Simulation summary

crystal  system  functional  remark  migration energy barrier for 3D percolation [eV]
TiO2  Cu hopping between interstitial positions, anatase, singly positive  RPA+ on HSE06's orbitals  this method missed its lab check  0.61
SiC  W hopping between interstitial positions, 3C, singly positive, unpaired electrons: 1  CCSD(T) embedded in RPA+  HSE06's own value at that k-point differs by 0.38 eV from that with the cell's usual sampling, so the defect's levels disperse or its state differs; The program warned of embedding_orbital_count_uncertain; this method missed its lab check  1.65